amorphous SiO2 with 4.1 OH per nm², band of the Si-O stretch of O bonded to two Si (mixed with the O-Si stretch of SiH3 bonded to O; umbrella of SiH3 bonded to O; one mode per cell) at the reacting site before the step O-H* + O-SiH3* → (O)2SiH2* + H2 (earlier: SiH3(NiPr2) binds at O-H and loses NiPr2 as HNiPr2), 1.5 nm² cell by PBEsol (remark: one small patch, and a learned potential made the glass) → average length of the stretching bonds 1.643 Å
amorphous carbon-doped silicon oxide (SiCOH) with a methyl/Si molar ratio of one third (represented by Si30C10O55H30), reaction Si-O + NH3 → Si-NH2 + H-O of one molecule with one Si-O bond, local geometry of one 1.63 Å bond selected for low product-state energy: target Si linked to 3 O and 1 C, outgoing O to 2 Si with a bridging angle of 151° by transition-state theory on r2SCAN+rVV10 (remark: not checked against measurements; the glass is a bond-switching model; may be several orders of magnitude too high; no tunnelling or back reaction) → log10 rate coefficient (s⁻¹, molecule already at the bond, 25 °C) -10.9, log10(r/s⁻¹) for the per-bond rate r at 25 °C and an equilibrium gas pressure of 1 bar -14.8
the reaction NH* → H* + N* on Al/Co-terminated CoAl(110) by harmonic transition-state theory on rev-vdW-DF2 (remark: this method missed its lab check on barriers) → log10(kf/s⁻¹) at 200 °C 0.3, log10(kf/s⁻¹) at 300 °C 2.6, log10(kf/s⁻¹) at 400 °C 4.3, log10 kb (s⁻¹ per site, unit coverages) at 300 °C -0.2
amorphous In-Ga-Zn oxide (In:Ga:Zn = 4:1:1), In atom (neighbours O at 2.08, 2.11, 2.17, 2.23, 2.39 and 2.54 Å; nearest metal In at 3.22 Å; 6.06 Å from the defect) at an O vacancy (charge +1; the missing O was bonded to 3 In and 2 Zn; nearest metals In at 2.4 Å, Zn at 2.4 Å, In at 2.5 Å, Zn at 2.5 Å and In at 2.6 Å) by HSE06 on r2SCAN geometries (remark: a learned potential made the glass; it may ionize in a larger cell; this form is never the stable one in HSE06) → s-projected atomic spin population (PAW sphere) 0.004 electrons, p component of the local spin magnetization in the PAW sphere 0.001 electrons, d-projected spin population within the atomic PAW sphere 0.001 electrons
P21/c monoclinic ZrO2 with 6.25% Ga and 6.25% Sc cation-site substitution and 3.12% compensating O-site vacancies, 0 GPa, Zr28Ga2Sc2O62 quasirandom supercell, single configuration by PBEsol (remark: not checked against measurements) → ε∞ (mean) 5.17
cassiterite (SnO2), Br_O by HSE06 (remark: a further charge may be stable; this method missed its lab check) → most positive stable charge state 1 e, lowest stable charge state 0.00 e
isolated neutral Cs–Pb diatomic system, lowest-lying state found, taken as positive with the positive pole at Pb by scalar-relativistic r2SCAN → dipole moment at a separation of 2.6 Å -5.62 D, dipole moment at a separation of 2.8 Å -6.99 D, dipole moment at a separation of 3 Å -8.06 D
an isolated pair of neutral Si and Kr atoms, lowest electronic state found, classical scattering by the repulsive part of the potential, by centre-of-mass energy by scalar-relativistic CCSD(T) (remark: not checked against measurements) → momentum-transfer cross section at 100 eV 3.93 Å², momentum-transfer cross section at 300 eV 2.16 Å², momentum-transfer cross section at 1000 eV 1.04 Å², momentum-transfer cross section at 3000 eV 0.481 Å²
2H-WS2 [P63/mmc], interstitial B, with the pure elements as reservoirs by rev-vdW-DF2 with HSE06 band edges (remark: a lower state may be missing; not checked against measurements) → ΔHf (EF = E_VBM + Eg/2) 3.30 eV, energetically most favorable charge state, Fermi level halfway between VBM and CBM -1 e
gaseous CH3CF2CH3, name: 2,2-difluoropropane by ωB97X-D3(BJ) → zero-point energy correction 2.404 eV
bare β-Si3N4 (0001) surface, intact adsorbed InMe3, surface coverage 0.67 nm⁻² by r2SCAN on r2SCAN+rVV10 geometries (remark: the surface is metastable, as it has a lower form; partly dissociated, with a bond stretched by over 18%; at best metastable, as a reacted form is lower) → adsorbate-induced VL shift vs. the surface before adsorption -0.73 eV
S substituting for Si at the (111) twin boundary in MnP-type NiSi, 2.63 solute atoms per nm² by LAK + Landauer transport (remark: the same calculation in r2SCAN missed its lab check on pure metals' clean boundaries; may not be converged) → segregation-induced change in GB specific resistance 0.23 fΩ m², AR 1.86 fΩ m², mean electron reflectivity 53.0 %, Landauer conductance per unit cross-sectional area 0.2850 ×10¹⁵ S/m²
outward diffusion of H at the ferromagnetic Ni(111) surface, θ_H = 2.1 atoms/nm², lowest minimum 2.15–4.3 Å deep → lowest subsurface minimum ≤ 2.15 Å deep, tunneling excluded by RPBE + harmonic transition-state theory on rescaled rev-vdW-DF2 geometries and vibrations → decimal logarithm of the rate constant k in reciprocal seconds at 200 °C 7.6, decimal logarithm of the rate constant k in reciprocal seconds at 300 °C 8.5, decimal logarithm of the rate constant k in reciprocal seconds at 400 °C 9.2
polar orthorhombic (Pca21) Hf0.5Zr0.5O2 with La on 6.25% of the cation sites and compensating vacancies on 1.56% of the O sites, (111) film, -1% biaxial strain, Hf15Zr15La2O63 SQS cell, single domain, axis 1 = long axis, axis 3 ∥ P (fluorite reference) by r2SCAN+rVV10 → e33 (clamped-ion) 0.61 C m⁻², internal-strain contribution to the piezoelectric constant e33 -2.28 C m⁻², clamped-ion elastic constant C33 432 GPa
the intermediate in the aqueous cleavage of the Ge-Sn bond of GeH2(OH)-SnH3 (a cluster model of GeSn) by water, 3 further explicit waters, in pure water, direct path with no adduct; at this point: with the bond broken and a new group on the center by ωB97M-V/SMD//B3LYP-D4 → IAO atomic charge at the Ge centre 1.19 e, IAO charge q(Sn) of the leaving atom -0.16 e
Si substituting for one Co atom at a depth of 1.9 Å in Co/Si-terminated CoSi2(110) by RPBE on rescaled rev-vdW-DF2 geometries (remark: the same calculation in rev-vdW-DF2 missed its lab check on pure metals; metastable, as a structure with a displaced host atom lies lower) → Si-for-Co substitutional energy E_subst (reference states: pure solid Si, pure ferromagnetic solid Co) 1.74 eV, E_seg (vs. equivalent site 3.8 Å deep, negative when this site is preferred) -0.12 eV
amorphous Ga2O3, O atom (neighbours Ga at 1.82 Å (which has 3 O), Ga at 1.88 Å (4 O), Ga at 2.09 Å (6 O); 3.05 Å from the defect) at interstitial H (charge 0; as a hydroxyl; nearest metals Ga at 2.1 Å, Ga at 2.4 Å, Ga at 2.6 Å, Ga at 2.9 Å and Ga at 3.4 Å) by r²SCAN (remark: not checked against measurements; a learned potential made the glass; this form is never the stable one in HSE06) → isotropic hyperfine interaction constant of the ¹⁷O nucleus -68.0 MHz, oxygen-17 principal hyperfine parameter A of smallest magnitude -52.0 MHz, intermediate-magnitude principal component of the oxygen-17 hyperfine interaction -53.0 MHz, largest-magnitude principal value of the ¹⁷O hyperfine tensor -100 MHz
aqueous conversion of [Ni(SO4)2(H2O)4]²⁻ (octahedral, triplet, ligand bound by 2 sulfuryl O) to [Ni(SO4)2(H2O)3]²⁻ (octahedral, triplet, ligand bound by 3 sulfuryl O), balanced by liquid water; ligand, in any protonation state: sulfate by PBE0-D3(BJ)/SMD//B3LYP-D4 with no outer waters (remark: not checked against measurements) → standard Gibbs energy change at 25 °C 12.1 kJ/mol
cementite-type Pd3Si, r²SCAN geometry, c < a < b setting by r2SCAN + spin-orbit coupling + Boltzmann transport with a constant mean free path (remark: not checked against measurements) → three-axis average of the transverse orbital MR at a field-mean free path product of 100 T nm 3.2 %, three-axis average of the transverse orbital MR at a field-mean free path product of 1000 T nm 87 %, orbital magnetoresistance with field parallel to current (average of three axes, B times mean free path = 100 T nm) 1.6 %, orbital magnetoresistance with field parallel to current (average of three axes, B times mean free path = 1000 T nm) 26 %
isolated neutral Ar–Mo diatomic system, lowest state identified, spin-unrestricted SCF by scalar-relativistic PBE0 (remark: unlike r2SCAN's) → Nα − Nβ at R = 0.3 Å 4
[MoO(O2)3]²⁻ dissolved in water, roughly pentagonal bipyramidal, singlet, ligand bound by 6 O; ligand, in any protonation state: peroxide by ωB97M-V/SMD//B3LYP-D4 with no outer waters → highest occupied molecular orbital (HOMO) energy -8.793 eV, ε_LUMO (orbital may be diffuse) 0.494 eV, implicit solvation energy -867.1 kJ/mol, electric dipole moment μ (centre-of-mass origin) 2.60 D
isolated neutral Ga–Nb diatomic system, lowest electronic state obtained, classical binary collision, repulsive part of the potential only, energy in the centre-of-mass frame by scalar-relativistic r2SCAN (remark: not checked against measurements) → momentum-transfer cross section at 100 eV 4.25 Å², momentum-transfer cross section at 300 eV 2.62 Å², momentum-transfer cross section at 1000 eV 1.43 Å², momentum-transfer cross section at 3000 eV 0.769 Å²
single Ru adatom on Cu(111) with 0.25 ML Bi substituted into the top layer by transition-state theory on RPBE with r2SCAN+rVV10's prefactor (remark: not checked against measurements; the adatom is metastable, as it's lower once it enters or rearranges the surface; the saddle is unconfirmed; functionals disagree on its spin; the added element's arrangement is assumed) → single-path hopping rate in the most favorable direction at 25 °C 760 s⁻¹, single-path hopping rate in the most favorable direction at 100 °C 62000 s⁻¹, single-path hopping rate in the most favorable direction at 250 °C 9.5e+06 s⁻¹, single-path hopping rate in the most favorable direction at 400 °C 1.5e+08 s⁻¹
loss of one O atom from adsorbed CCO to the Mo(321) surface, leaving C2* and O* by RPBE//rev-vdW-DF2 → barrier height from the adsorbed reactant to the transition state 0.29 eV
CHCC(C)CC adsorbed on Ru(10-11) by RPBE//rev-vdW-DF2 (remark: the same calculation in rev-vdW-DF2 missed its lab check) → formation energy relative to CH4(g) and H2(g) 9.24 eV
first intermediate in the aqueous cleavage of the Ge-H bond of Ge(GeH3)2F-H (a cluster model of germanium) by OH⁻, 3 further explicit waters, etchant at 1 mol/L, associative path; at this point: adduct by ωB97M-V/SMD//B3LYP-D4 → Wiberg bond order between the central Ge and the leaving H 0.94, IAO atomic charge at the Ge centre 0.58 e, IAO charge q(H) of the leaving atom -0.10 e, new-bond Ge–O Wiberg index 0.56
Si-N bond scission by aqueous HF in Si(NH2)F2-N(SiH3)2 (a model cluster for Si3N4), explicit solvation by 3 further H2O, 1 mol dm⁻³ etchant, by an associative mechanism by PBE0-D3(BJ)/SMD//B3LYP-D4 (remark: this method missed its lab check; ωB97M-V's Si-N barriers are far below those from measured etch rates) → ΔG‡ at 25 °C (maximum rise in G from the reactants or any prior minimum) 39.7 kJ/mol, log₁₀(k_TST/s⁻¹) per bond (25 °C, [etchant] = 1 M) 5.8
one Na atom on a free-standing 1H-WS2 sheet with a WS3 vacancy complex cut from the top side, three S neighbours of the missing W being absent by HSE06+rVV10 on r2SCAN+rVV10 geometries (remark: the same calculation in r2SCAN+rVV10 missed its lab check) → adsorption energy at the most stable site, relative to the isolated atom (positive = bound) 2.38 eV, energy of the transition state for crossing the sheet, with the free atom as zero -0.72 eV, energy of the lowest-energy site referenced to the adatom on the pristine sheet -1.42 eV, transition-state energy for passing through the sheet, relative to an adatom on the pristine sheet 0.24 eV
the gas-phase ligand exchange TiBr4 + AlH3 → TiHBr3 + AlH2Br by collision-limit rate theory on PW6B95-D3(BJ)//ωB97X-D3(BJ) (remark: not checked against measurements; no saddle was found, and the real rate may be far lower) → log10 of an upper bound on the high-pressure-limit rate coefficient in cm³ molecule⁻¹ s⁻¹ at 100 °C -10.1, log10 of an upper bound on the high-pressure-limit rate coefficient in cm³ molecule⁻¹ s⁻¹ at 200 °C -9.7, log10 of an upper bound on the high-pressure-limit rate coefficient in cm³ molecule⁻¹ s⁻¹ at 300 °C -9.5, log10 of an upper bound on the high-pressure-limit rate coefficient in cm³ molecule⁻¹ s⁻¹ at 400 °C -9.4
Ni(PF3)⁻ formation from gaseous Ni(CO)(PF3) by electron-induced dipolar dissociation with loss of CO⁺ by ωB97M-V//ωB97X-D3(BJ) (remark: not checked against measurements) → 0 K thermochemical threshold energy 15.23 eV
non-crystalline Ga-Zn oxide of metal composition Ga:Zn = 1:1, O atom (neighbours Ga at 1.89 Å (which has 4 O), Ga at 1.91 Å (4 O), Zn at 1.99 Å (3 O), Zn at 2.18 Å (4 O); 3.34 Å from the defect) at an O vacancy (charge +1; the missing O was bonded to 2 Ga and 1 Zn; nearest metals Zn at 1.9 Å, Ga at 2.1 Å, Ga at 2.3 Å, Ga at 3.2 Å and Zn at 3.2 Å) by r²SCAN (remark: a learned potential made the glass; it may ionize in a larger cell; this form is never the stable one in HSE06) → s-projected atomic spin population (PAW sphere) 0.010 electrons, p component of the local spin magnetization in the PAW sphere 0.030 electrons
non-crystalline In-Zn oxide of metal composition In:Zn = 1:1, In atom (bonded to 5 O at 2.01 to 2.38 Å), non-defective cell, melt-quench realization 2 by r2SCAN with semicore states (remark: such values missed their lab check, which had only other elements; a learned potential made the glass) → C_Q(¹¹⁵In) -399 MHz